crystal & symmetry & system & functional & remark & result & experiment \\
\hline
monoclinic trivanadium heptoxide (V$_3$O$_7$) & P2$_1$, monoclinic & - & r²SCAN+U & - & electron effective mass 2.30 m_e & - \\
Ca2Rh3Ir & P63/mmc & 193Ir Mössbauer spectrum & r2SCAN meta-GGA & - & quadrupole splitting (Ir) -2.02 mm/s; field gradient Vzz (Ir) -13.1 ×10²¹ V/m²; field gradient's asymmetry (Ir) 0.00 & - \\
Ag4Bi2O5 & Pnna & - & r²SCAN + spin-orbit coupling & - & undoped conductivity over relaxation time (900 K) 6.4e-05 ×10¹⁸ per Ω m s & - \\
triclinic C$_{10}$H$_4$O$_2$S$_4$ & P-1, triclinic & - & r²SCAN+rVV10 shifted to the HSE06 gap & - & direct absorption at 589 nm 4.0 per μm & - \\
orthorhombic Rb$_2$Pd$_3$S$_4$ & Fmmm, orthorhombic & p-type carriers & HSE06 + spin-orbit coupling & - & Seebeck coefficient at 600 K (doping 1e+18 per cm³) 740 μV/K; Seebeck coefficient at 600 K (doping 1e+19 per cm³) 542 μV/K; Seebeck coefficient at 600 K (doping 1e+20 per cm³) 343 μV/K; Seebeck coefficient at 600 K (doping 1e+21 per cm³) 146 μV/K & - \\
orthorhombic BaSi$_6$ON$_8$ & Imm2, orthorhombic & Mn$_{Si}$ center, site 8e at 0.2 0.34 0.97, in the growth that favours it most & r²SCAN with HSE06 band edges & - & formation energy with Fermi level at valence band top (charge +1) 0.66 eV & - \\
trigonal RbKBiF$_6$ & P-31c, trigonal & - & r2SCAN meta-GGA & - & electron effective mass 14.00 m_e & - \\
theta-aluminum oxide & - & Vac$_{O}$–Vac$_{O}$ pair & HSE06 hybrid DFT & - & net spin moment (charge +2) 0 μB; net spin moment (charge 0) 0 μB; net spin moment (charge -1) 1 μB & - \\
monoclinic FeIr$_2$Cu & C2/m, monoclinic & - & r2SCAN meta-GGA & - & field gradient Vzz (Ir) 4.67 ×10²¹ V/m²; field gradient's asymmetry (Ir) 0.52; quadrupole coupling size (Ir) 92.1 MHz; highest NQR line (Ir) 48.0 MHz & - \\
monoclinic barium trimolybdate (BaMo$_3$O$_{10}$) & P2$_1$/c, monoclinic & La$_{Ba}$ center, in the growth that favours it most & r²SCAN with HSE06 band edges & further charges may be stable & formation energy with Fermi level in mid gap -0.25 eV & - \\
monoclinic Cu$_2$AuCl$_6$ & C2/c, monoclinic & Au-197 Moessbauer spectrometry & r²SCAN+rVV10 & - & quadrupole splitting (Au) -0.16 mm/s; field gradient Vzz (Au) -1.37 ×10²¹ V/m²; field gradient's asymmetry (Au) 0.67 & - \\
tetragonal V$_{14}$MoIr & P4/mmm, tetragonal & - & r2SCAN meta-GGA & - & bulk over shear modulus 3.75 & - \\
orthorhombic scandium niobate (ScNbO$_4$) & Pnc2, orthorhombic & Nb$_{Sc}$ center & r²SCAN with HSE06 band edges & - & emission width at 300 K (hole capture at charge +1) 0.55 eV & - \\
tetragonal ZrP$_2$S$_6$ & P4$_2$/m, tetragonal & n-type conduction & HSE06 + spin-orbit coupling & - & highest power factor over relaxation time (with a coefficient of at least 100 microvolt per K, 300 K) 3.5 ×10¹⁰ W/(m K² s) & - \\
tetragonal Na$_2$BiF$_6$ & P4$_2$/mnm, tetragonal & - & r²SCAN shifted to the HSE06 gap & - & refractive index at 589 nm (across c) 1.36; refractive index at 589 nm (along c) 1.53 & - \\
Ni7Pt5 & Pmmm & - & r²SCAN + spin-orbit coupling & - & magnetic anisotropy constant 0.33 MJ/m³; magnetic anisotropy energy 0.044 meV per magnetic atom; magnetic anisotropy field 1.3 T; magnetic hardness parameter 1.05; bound on the energy product 74 kJ/m³ & - \\
La6RuCl11 & C2/m & - & r²SCAN+rVV10 & - & energy above hull 0.0 meV/atom; cohesive energy 5.02 eV/atom; density 4.41 g/cm³ & - \\
orthorhombic Sc$_2$Si$_3$ & Fdd2, orthorhombic & - & r2SCAN meta-GGA & - & rms displacement along one axis at 298 K (Sc) 0.073 Å; rms displacement along one axis at 298 K (Si) 0.081 Å & - \\
tetragonal NiPt$_9$Al$_2$ & P4/mmm, tetragonal & - & r2SCAN meta-GGA & - & field gradient Vzz (Ni) -10.1 ×10²¹ V/m²; field gradient's asymmetry (Ni) 0.22; quadrupole coupling size (Ni) 39.5 MHz; highest NQR line (Ni) 19.9 MHz & - \\
zircon-type lutetium orthovanadate & I4$_1$/amd, tetragonal & on the r2SCAN structure & G₀W₀@HSE06 & - & calculated least direct gap 5.26 eV & band gap = 3.8 eV (single crystal) \\
tetragonal EuAu$_2$Ge$_2$ & I4/mmm, tetragonal & - & r2SCAN meta-GGA & - & field gradient's asymmetry (Eu) 0.23; field gradient Vzz (Au) -5.11 ×10²¹ V/m²; field gradient's asymmetry (Au) 0.01 & - \\
orthorhombic CrCoAs & Pnma, orthorhombic & - & r²SCAN + spin-orbit coupling & - & magnetic anisotropy constant 0.20 MJ/m³; magnetic anisotropy energy 0.025 meV per magnetic atom; magnetic anisotropy field 1.7 T; magnetic hardness parameter 1.72; bound on the energy product 17 kJ/m³ & - \\
amorphous Ti$_{0.8}$Mg$_{0.2}$O$_{1.8}$/GaN & - & - & r2SCAN meta-GGA & a learned potential made the glass & insulator density 3.216 g/cm³; insulator's optical permittivity 4.229 & - \\
SrBiS2F & P4/nmm & - & HSE06 + spin-orbit coupling & - & undoped Seebeck coefficient with scattering by density of states (300 K) -579 μV/K & - \\